First-principles data

B adsorbed on Si/Ti-terminated Ti5Si3(0001), B areal density 2.1 nm⁻², minimum-energy site by r2SCAN+rVV10 on rescaled rev-vdW-DF2 geometries (remark: the same calculation in rev-vdW-DF2 missed its lab check on pure metals; the slab may have a lower magnetic state) -> adsorption energy (B taken from gaseous BH3 minus 3/2 H2, negative if exothermic) -0.37 eV